Computed values

La12AgAl3 [P4/mmm], V_{La}× (site 4 of 5), cell size N_atoms = 32 by DFT (r2SCAN) → DOS within ~0.4 eV of EF 1.159 states/eV per atom
CrCo5As [P4/mmm], neutral As-on-Co antisite (12-fold site), 28-atom cell by DFT-PBEsol → DOS within ~0.4 eV of EF 0.988 states/eV per atom, total spin magnetic moment of the cell 0.028 Bohr magnetons, highest spin moment of any atom 0.346 Bohr magnetons
WTi2SnS8 [C2/m], Sn_{Ti}×, cell size N_atoms = 36 by hybrid DFT (HSE06) → DOS within ~0.4 eV of EF 0.234 states/eV per atom
Hf4IrZn3 [Pmmm], V_{Hf}× (next to 6 Hf, 4 Ir and 4 Zn), cell size N_atoms = 32 by optB88-vdW → DOS within ~0.4 eV of EF 0.544 states/eV per atom
Hf2S (dihafnium sulfide) [P63/mmc], Ir_{Hf}, 1-in-16 replacement by DFT (r2SCAN) → DOS within ~0.4 eV of EF 0.406 states/eV per atom
Ta5Mo3 [P4/mmm], V_{Mo}× (site 1 of 2), cell size N_atoms = 32 by rMS-RPBEl → DOS within ~0.4 eV of EF 0.855 states/eV per atom
ordered PtS0.8Se0.6Te0.6 [P1], Cl_{S} (site 4 of 4), 1-in-8 replacement by DFT (r2SCAN) → DOS within ~0.4 eV of EF 0.270 states/eV per atom
Nb5Se4 [I4/m], Lu substituting for Nb (12-fold site), 1 in 15 by HSE12 → DOS within ~0.4 eV of EF 0.388 states/eV per atom